Simulation summary

Task: estimate the harmonic transition-state theory on r²SCAN+rVV10//rev-vdW-DF2 result for the reaction Hdmap* → dmap* + H* on Cu(111) (Hdmap: 1-dimethylamino-2-propanol, dmap: 1-dimethylamino-2-propoxide) (remark: the same calculation in rev-vdW-DF2 missed its lab check on barriers).
Answer: log10(k<sub>1</sub>/s⁻¹), forward step, T = 200 °C 4.5, log10(k<sub>1</sub>/s⁻¹), forward step, T = 300 °C 5.9, log10(k<sub>1</sub>/s⁻¹), forward step, T = 400 °C 6.8, log₁₀(k_−1/s⁻¹), reverse step, per site with θ = 1 for each reacting adsorbate, T = 300 °C 0.7 and log10 γ at 300 °C, γ = reaction probability per gas-surface collision -2.5

Q: What does detailed balance with unit sticking on optB88-vdW//rev-vdW-DF2 give for H2 adsorbed on Ir(211) (remark: the same calculation in rev-vdW-DF2 missed its lab check on binding energies; some starts fell apart, so it may be short-lived)?
A: The log10 of the desorption rate constant in s⁻¹ at 200 °C is 11.4, the log10 of the desorption rate constant in s⁻¹ at 300 °C is 11.4 and the log10 of the desorption rate constant in s⁻¹ at 400 °C is 11.4.

Task: estimate the DFT-r2SCAN result for an O atom (bonded to 1 In and 2 Ga; 2.45 Å from the defect) at interstitial H (charge -1; as H on metal; nearest metals Ga at 1.7 Å, In at 2.0 Å, In at 2.7 Å, Ga at 3.1 Å and Ga at 3.1 Å) in InGaZnO<sub>4</sub> quenched into the amorphous state at 270 K ps⁻¹ (remark: such values missed their lab check; a learned potential made the glass; usually not the lowest form at this charge).
Answer: ¹⁷O quadrupolar coupling constant C_Q 4.26 MHz and EFG tensor asymmetry 0.77

Q: What does ωB97M-V/SMD//B3LYP-D4 give for the second transition state in the aqueous cleavage of the Al-O bond of [Al(OH)3-OSi(OH)3]⁻ (a cluster model of a silicate of Al) by HF (3 further explicit waters, etchant at 1 mol/L, a path on which the metal first binds the new group; at this point: 2 H transfers)?
A: The Al-O Wiberg bond order (bond to the leaving group) is 0.35, the IAO net charge q(Al) of the central atom is 1.47 e and the IAO atomic charge on the departing O atom is -1.01 e.

Task: estimate the a collision-limit estimate on PBE0-D3(BJ) result for the gas-phase reaction Mn(OAc)2 → Mn(OAc) + OAc (remark: not checked against measurements; the functionals disagree widely).
Answer: log10 k<sub>∞</sub> (s⁻¹), upper bound, 200 °C -29.4, log10 k<sub>∞</sub> (s⁻¹), upper bound, 300 °C -20.8 and log10 k<sub>∞</sub> (s⁻¹), upper bound, 400 °C -14.7

Q: What does PBEsol ΔSCF on r²SCAN+rVV10 geometries give for a C atom (bonded to 2 H and C, and to 3 Ru of the surface) of intact adsorbed (2,4-dimethylpentadienyl)(ethylcyclopentadienyl)ruthenium on uncovered (0001) face of ruthenium (adsorbed at a surface density of 0.99 × 10¹⁴ per cm²) (remark: not checked against measurements; partly dissociated, with a bond stretched by over 18%)?
A: The core-level C 1s binding-energy shift (relative to C bonded to 2 H, C and Ru in gaseous Ru(EtCp)(dmpd), after adding the adsorbate-free surface's work function) is 0.91 eV.

Q: What does r²SCAN+rVV10 give for polar orthorhombic (Pca21) ZrO<sub>2</sub> with Bi on 6.25% of the cation sites and compensating vacancies on 1.56% of the O sites (unstressed, one Zr<sub>30</sub>Bi<sub>2</sub>O<sub>63</sub> SQS, uniform polarization inversion, SA-type oxygen displacement across the cation planes, Pbcm structure on the path) (remark: not checked against measurements)?
A: The transition-state energy for polarization switching, relative to the initial polar state is 126.7 meV per formula unit, the E<sub>reversed</sub> − E<sub>initial</sub> (dopants fixed in place) is 1.3 meV per formula unit and the P<sub>s</sub> = ΔP/2 along the c axis is 66.3 μC/cm².

Task: estimate the r²SCAN + T-matrix and Boltzmann transport result for a P atom occupying a Si lattice site in 3C-silicon carbide [F-43m] (q = +1, n<sub>def</sub> = 1 × 10²⁰ cm⁻³, no scattering by free carriers) (remark: this method missed its lab check on dopants that give free carriers; the defect's scattering is probably a little low).
Answer: lattice thermal conductivity κ<sub>L</sub> at 200 K 890 W m-1 K-1, lattice thermal conductivity κ<sub>L</sub> at 400 K 328 W m-1 K-1 and lattice thermal conductivity κ<sub>L</sub> at 600 K 201 W m-1 K-1

Q: What does HSE06 + Boltzmann transport with a constant mean free path give for CaSn [Cmcm] (r2SCAN-relaxed structure, c < a < b) (remark: the same calculation in r2SCAN missed its lab check; a component's sign depends on the scattering that is assumed)?
A: The ordinary Hall effect (OHE) coefficient in a weak a-axis magnetic field at 295 K (negative for electrons) is -18.7 ×10⁻¹⁰ m³/C, the ordinary low-field Hall coefficient R<sub>H</sub> for B ∥ b at 295 K (negative for electrons) is 0.316 ×10⁻¹⁰ m³/C, the initial slope dρ_H/dB of the ordinary Hall resistivity at 295 K for B ∥ c (negative if electron-like) is -4.21 ×10⁻¹⁰ m³/C and the directional mean of the ordinary Hall coefficient for ω<sub>cτ</sub> ≪ 1 at 295 K (R<sub>H</sub> < 0 for electrons) is -7.53 ×10⁻¹⁰ m³/C.

Task: estimate the r²SCAN+rVV10 result for a substrate-free HfO<sub>2</sub> film 6 cation layers thick, cut parallel to the (101) plane of the tetragonal P42/nmc crystal (indexed on a 3.6 × 3.6 × 5.2 Å cell, bare, doped with 1 Al for Hf and 1 interstitial H per 45 Å² cell, dopants in the second cation layer) (remark: not checked against measurements; the doped film is only metastable; the k-mesh can miss a band edge).
Answer: ionisation potential of the dopant-side surface 6.94 eV, ionization potential on the side away from the dopants 7.16 eV, EA (surface nearest the dopants) 2.38 eV, electron affinity of the far surface 2.60 eV and calculated VBM–CBM gap (counting any surface states) 4.56 eV

Q: What does DFT-PBEsol give for the fcc Al Σ3(112)[1-10] symmetric tilt GB with Si solute (1.28 solute atoms/nm²) (remark: the same calculation in r2SCAN missed its lab check)?
A: The minimum segregation energy over all sites, relative to the most stable bulk Al site (negative if bound) is -0.18 eV.

Q: What does DFT-HSE06 give for a Cu atom occupying a Si lattice site in alpha-quartz silicon dioxide [P3<sub>2</sub>21] (charge 0, spin 3/2, about C2 symmetry, nucleus: Cu with 4 O at 1.78 to 1.79 Å, part of the defect and with the most spin) (remark: transition-metal guests' couplings missed their lab check; much of the isotropic part may be the PAW potential's error; the orbital term is left out, and may be large)?
A: The isotropic ⁶³Cu HFCC is -288 MHz.